r2SCAN+rVV10 gives the reaction O-Si(SiCl3)Cl2* + iPrOH → O-Si(SiCl3)Cl(OiPr)* + HCl (co-reactant's ligand exchange; following O-H* + Si2Cl6 → O-Si(SiCl3)Cl2* + HCl; the grafted Si is bonded to one O of the surface; SiCl3 = trichlorosilyl) on α-cristobalite SiO2(101) with 4.9 single silanols per nm² (1.63 nm² cell) (remark: not checked against measurements) a ΔE_ads of the pre-reaction complex (negative when bound) of -0.90 eV, a net energy change from isolated reactants to isolated products of -0.36 eV, a ΔE (separated reactants → adsorbed products, before desorption) of -0.86 eV and an energy cost of releasing the product molecule from the surface into the gas phase of 0.49 eV.